Calculated properties

## Rb$_2$TaSI$_5$ in I4mm
PBEsol results
hole conductivity effective mass (directional harmonic mean): 0.729 m₀

## Al$_3$InO$_4$ in Amm2
PBEsol+D3(BJ)-ATM results
hole conductivity effective mass (directional harmonic mean): 0.965 m₀
maximum phonon frequency at Γ (simulation cell): 710.0 cm⁻¹

## Ba$_3$HfSn$_2$O$_9$ in P$\bar{3}$m1
vdW-DF-cx results
hole conductivity effective mass (directional harmonic mean): 1.115 m₀

## Ca2ZnTe2S in Immm
PBEsol results
hole conductivity effective mass (directional harmonic mean): 0.453 m₀
Hill shear modulus: 20.22 GPa
E$_{Hill}$: 53.10 GPa
ν$_H$: 0.313
longitudinal acoustic velocity (polycrystalline average): 4.033 km/s

## Cs$_2$B$_2$ZrO$_6$ in R$\bar{3}$m
PBEsol results
remark: doubtful: it relaxed to a cell whose proportions differ from the given one's by over 8%
hole conductivity effective mass (directional harmonic mean): 1.679 m₀
Hill shear modulus: 33.12 GPa
E$_{Hill}$: 79.97 GPa
elastic stiffness constant C$_{11}$: 196.0 GPa
elastic stiffness constant C$_{12}$: 56.75 GPa

## PbCd$_2$SeS$_2$ in Cm
PBEsol results
hole conductivity effective mass (directional harmonic mean): 1.172 m₀
maximum phonon frequency at Γ (simulation cell): 285.1 cm⁻¹

## Pb3HgTe4 in R3m
r2SCAN+rVV10 results
hole conductivity effective mass (directional harmonic mean): 0.444 m₀

## MgGa2HfO6 in R3
LDA results
remark: doubtful
hole conductivity effective mass (directional harmonic mean): 2.249 m₀

## ScAlO$_3$ (scandium orthoaluminate) in Pm$\bar{3}$m
r2SCAN results
hole conductivity effective mass (directional harmonic mean): 0.660 m₀

## Bi$_4$Te$_4$I$_3$Cl in Cm
r2SCAN+D3(BJ) results
hole conductivity effective mass (directional harmonic mean): 0.790 m₀

## BaSrAuSb in F-43m
EV93 results
hole conductivity effective mass (directional harmonic mean): 0.242 m₀

## CsPbO$_6$I in P312
PBEsol results
remark: doubtful
hole conductivity effective mass (directional harmonic mean): 4.829 m₀

## Ba3NAs in P63/mmc
r2SCAN results
hole conductivity effective mass (directional harmonic mean): 0.299 m₀

## Li$_2$GeN$_2$ in I4/mmm
PBEsol results
hole conductivity effective mass (directional harmonic mean): 1.105 m₀
elastic stiffness constant C$_{11}$: 63.74 GPa
elastic stiffness constant C$_{12}$: 20.17 GPa
elastic stiffness constant C$_{13}$: 36.53 GPa
elastic stiffness constant C$_{33}$: 146.6 GPa

## In$_5$Ga$_2$P$_5$As$_2$ in R3m
r2SCAN+D3(BJ)-ATM results
hole conductivity effective mass (directional harmonic mean): 0.191 m₀

## CsRbLiBi in P2$_1$/m
WC results
remark: doubtful
hole conductivity effective mass (directional harmonic mean): 2.040 m₀

## SrSnP$_2$O$_8$ in C2/m
HLE17 results
remark: doubtful
hole conductivity effective mass (directional harmonic mean): 2.507 m₀

## RbH$_2$I in Pmmn
LDA results
hole conductivity effective mass (directional harmonic mean): 1.802 m₀

## CuAuV2O6 in R3
r2SCAN results
remark: doubtful: it relaxed to a cell whose proportions differ from the given one's by over 8%
hole conductivity effective mass (directional harmonic mean): 2.357 m₀
maximum phonon frequency at Γ (simulation cell): 745.2 cm⁻¹
enthalpy of mixing ΔH$_{mix}$ from the R$\bar{3}$ end members CuVO$_3$ and AuVO$_3$: 42.61 meV atom⁻¹

## Ag$_2$HgZrSTe$_3$ in Cm
r2SCAN results
hole conductivity effective mass (directional harmonic mean): 0.511 m₀

## AlGeO3 in P-31m
optPBE-vdW results
hole conductivity effective mass (directional harmonic mean): 0.670 m₀
Hill shear modulus: 67.37 GPa
E$_{Hill}$: 172.4 GPa
elastic stiffness constant C$_{11}$: 301.2 GPa
elastic stiffness constant C$_{12}$: 80.75 GPa

## Li$_4$Ag$_4$Se$_3$S in Cm
r2SCAN results
hole conductivity effective mass (directional harmonic mean): 0.335 m₀
maximum phonon frequency at Γ (simulation cell): 393.7 cm⁻¹
enthalpy of mixing ΔH$_{mix}$ from the Pmn21 end members LiAgS and LiAgSe: 1.460 meV atom⁻¹

## Na$_6$OPo$_2$ in P$\bar{3}$m1
rev-vdW-DF2 results
hole conductivity effective mass (directional harmonic mean): 0.919 m₀

## KIrSe$_2$ in R3m
BLYP results
hole conductivity effective mass (directional harmonic mean): 1.031 m₀